DFT-PBEsol gives a Mg$_{4}$ZrZn$_{5}$(110) slab (P4/mmm) (thickness t = 4.5 Å) an E$_{surf}$ of 0.98 J/m². HISS gives LuTeH (P$\bar{6}$m2) an average electron effective mass of 0.28 m0. DFT (LDA) predicts that a neutral chlorine self-interstitial in MgMnBi$_{2}$S$_{4}$Cl$_{2}$ (C2/m) (30-atom simulation cell) (remark: not the ground state) has a total magnetic moment per cell of 14 Bohr magnetons and a largest local magnetic moment (spin contribution) of 4.589 Bohr magnetons. HISS predicts that Ga$_{7}$AlN$_{6}$As$_{2}$ (P3m1) has a near-Fermi-level density of states (DOS, window half-width ≈ 0.4 eV) of 0.055 states/eV per atom.